Simulation summary

Crystal; Symmetry; Case; Functional; Remark; Result
GaN; -; Al substitutional on Ga paired with a Ga vacancy, charge -1, spin 1, about C1 symmetry, nucleus: Ga with 4 N at 1.92 to 1.96 Å, 1.92 Å from the atom with the most spin, the 2nd highest in isotropic coupling's size of 3 such; PBEsol on HSE06 geometries; -; "nuclear quadrupole coupling constant (NQCC) of gallium-69 11.1 MHz; net unpaired spin inside the atomic Voronoi polyhedron -0.002 electrons"
monoclinic Ga2O3; -; C substitutional on O, charge +1, spin 1/2, on the O site with 3 Ga at a mean 1.87 Å, about Cs symmetry, nucleus: Ga with 5 O at 1.90 to 2.07 Å, 2.99 Å from the atom with the most spin; r²SCAN on HSE06 geometries; this charge is never the stable one; "nuclear quadrupole coupling constant (NQCC) of gallium-69 23.4 MHz; net unpaired spin inside the atomic Voronoi polyhedron 0.005 electrons"
GaInO4Zn; P2/m, No. 10; Sn substitutional on Ga paired with a native O interstitial, Ga and Zn ordered in rows, charge 0, spin 1/2, about C1 symmetry, nucleus: Ga with 5 O at 1.84 to 2.06 Å, 1.84 Å from the atom with the most spin; HSE06; this charge is never the stable one; "nuclear quadrupole coupling constant (NQCC) of gallium-69 12.7 MHz; η_EFG 0.07; net unpaired spin inside the atomic Voronoi polyhedron -0.002 electrons; atomic s spin population ρs (PAW sphere) -0.003 electrons; Np↑ − Np↓ in the atom's PAW sphere -0.001 electrons; atomic d spin population ρd (PAW sphere) 0.005 electrons"